First-principles data

orthorhombic ZrNbSi(103) slab (space group Pnma)
functional: DFT (r2SCAN)
E_vac − EF: 4.00 eV

trigonal Ce2ZrO6 (space group P-3m1)
functional: r²SCAN+rVV10
crystallographic density Dx: 6.91 g/cm^3
energy relative to competing phases: 42 meV per atom
cohesive energy per atom: 7.27 eV/atom

SrPtGe (space group P213), (210) surface
functional: r²SCAN+rVV10
E_vac − EF: 3.64 eV

orthorhombic HoNiO3 (space group Pnma)
functional: time-dependent LDA
position of the main maximum of −Im(1/ε) in TD-DFT: 36.5 eV

triclinic CaZrGeO5 (space group P-1)
functional: r²SCAN with the gap of HSE06, with independent particles
film extinction coefficient at 365 nm: 0.00
n_film(365 nm): 1.93

orthorhombic Ag2O3 (space group Fdd2)
functional: hybrid DFT (HSE06)
computed minimum direct band gap: 1.96 eV

zinc-blende InP (space group F-43m)
functional: r²SCAN+rVV10
r2SCAN Boltzmann-transport lattice thermal conductivity κl along the best-conducting direction at room temperature: 70.79 W/mK

tetragonal W2AlSi3 (space group P4mm)
functional: G0W0 from r²SCAN
G0W0 quasiparticle lifetime of electrons 2 eV above the Fermi level: 13.2 fs
G0W0 electron inelastic mean free path at 2 eV: 8.5 nm
G0W0 electron inelastic mean free path at 5 eV: 1.9 nm
hot-hole lifetime at 2 eV (G0W0): 6.8 fs
G0W0 hole inelastic mean free path at 2 eV: 1.9 nm

orthorhombic Ag2S3(131) slab (space group Fdd2)
functional: DFT (r2SCAN)
surface energy σ: 0.24 J/m2

tetragonal Ag2MgO4 (space group I41/amd)
functional: hybrid DFT (HSE06)
lattice thermal conductivity along the most conductive direction at room temperature from the Boltzmann transport equation with HSE06: 35.74 W/mK

Zn3Mn9O16 (space group P-4m2)
functional: r²SCAN+rVV10, for one domain at 0 K
magnitude of the longitudinal piezoelectric coefficient d33 along c: 0.0 pC/N

tetragonal Be2SnSiSb4(100) slab (space group I-4)
functional: DFT (r2SCAN)
surface energy σ: 0.78 J/m2

tetragonal La2O2Te (space group I4/mmm)
functional: hybrid DFT (HSE06)
computed minimum direct band gap: 3.06 eV
computed band gap with SOC: 2.58 eV
crystallographic density Dx: 6.52 g/cm^3
energy relative to competing phases: -206 meV per atom

cubic Nb3Sn(100) slab
functional: DFT (r2SCAN)
surface energy σ: 2.05 J/m2

ZnAlPSe (space group Pmn21), temperature: 300
functional: Boltzmann equation in r²SCAN+rVV10
average lattice thermal conductivity at room temperature from the Boltzmann transport equation with r2SCAN: 15.94 W/mK
lattice thermal conductivity along the least conductive direction at room temperature (dispersion-corrected r2SCAN): 13.97 W/mK
ratio of the largest to the smallest principal lattice thermal conductivity at room temperature in r2SCAN with van der Waals interactions: 1.32
mean relative phonon linewidth at room temperature (dispersion-corrected r2SCAN): 0.7 %
ratio of coherence conductivity κc to total lattice thermal conductivity κL at room temperature (BTE with the r2SCAN functional): 0.50 %

tetragonal MgHgZn2S4 (space group I-4)
functional: r²SCANh
remark: without LO-TO splitting
top zone-centre optical mode: 346 1/cm